DFT results

At the r2SCAN level, hexagonal Sc5Hf (P-62m, no. 189) (treated as non-magnetic) shows a heat of formation of 0.05 eV/atom.